First-principles data

β-Ga2O3 in C2/m, vacancy of Ga, charge 0, spin 1/2, on the Ga site with 4 O at a mean 1.84 Å, about C1 symmetry, nucleus: Ga with 5 O at 1.88 to 2.10 Å, 3.79 Å from the atom with the most spin by hybrid DFT (HSE06) (remark: this charge is never the stable one) -> ⁶⁹Ga quadrupolar coupling constant C$_Q$ 29.2 MHz, η 0.88, N↑ − N↓ in the atom's Voronoi cell 0.002 electrons, d contribution to the site's PAW-sphere spin magnetisation 0.001 electrons
GaInO$_4$Zn in #10, complex of magnesium replacing zinc and a fluorine interstitial (Mg$_{Zn}$–F$_{i}$), Ga and Zn ordered in rows, charge 0, spin 1/2, about C1 symmetry, nucleus: Ga with 4 O at 1.81 to 1.86 Å, 1.81 Å from the atom with the most spin by hybrid DFT (HSE06) (remark: a lower, rearranged state exists) -> ⁶⁹Ga quadrupolar coupling constant C$_Q$ -12.2 MHz, η 0.83, N↑ − N↓ in the atom's Voronoi cell -0.010 electrons, site-projected net spin of s character (PAW sphere) -0.005 electrons, PAW-sphere p spin population of the atom -0.009 electrons, d contribution to the site's PAW-sphere spin magnetisation 0.002 electrons